First-principles data

Task: estimate the r2SCAN+U result for V3SrO7 (space group Pnma).
Answer: E_f -2.72 eV per atom